DFT results

## cubic TaTl3S4 (space group I-43m)
PET-OMat-S (machine-learned potential) results
formation energy: -0.69 eV/atom

## monoclinic NbVGe4 (space group C2/m)
BEEF-vdW results
formation energy: -0.14 eV/atom

## tetragonal V2Te (space group P4/nmm)
r2SCAN+D3(BJ) results
formation energy: -0.18 eV/atom

## tetragonal V2YGe2 (space group I4/mmm)
PET-OMat-S (machine-learned potential) results
formation energy: -0.55 eV/atom

## tetragonal BiHgNaS4 (space group I-4)
LDA results
formation energy: -0.26 eV/atom

## trigonal In3As2S (space group P-3m1)
RPA@r2SCAN results
remark: doubtful: it includes the strain energy of another functional's geometry
formation energy: -0.31 eV/atom

## tetragonal AlLaCa2N (space group P4/mmm)
PET-MAD-S 1.6 (machine-learned potential) results
formation energy: -0.79 eV/atom

## tetragonal CdKAs (space group P4/nmm)
PBEsol results
formation energy: -0.41 eV/atom

## monoclinic SnHfS4 (space group C2/m)
SevenNet-l3i5 (machine-learned potential) results
remark: doubtful: it includes the strain energy of another functional's geometry
formation energy: -0.96 eV/atom

## monoclinic Sr2Ag3NaS4 (space group Cm)
PBEsol results
formation energy: -1.07 eV/atom

## tetragonal Al4Ga3La (space group P4/mmm)
PBEsol results
formation energy: -0.26 eV/atom

## Zr2RhP (space group Amm2)
PBEsol results
formation energy: -1.11 eV/atom

## hexagonal InHf4PC2 (space group P-6m2)
TM results
formation energy: -1.01 eV/atom

## SrMgCuGa (space group R3m)
HSE06 results
formation energy: -0.19 eV/atom

## trigonal Tl2Y2SSe3 (space group P3m1)
PBEsol results
formation energy: -1.41 eV/atom

## orthorhombic NiPt2Ir (space group Pmmm)
HSE06 results
remark: doubtful
formation energy: -0.10 eV/atom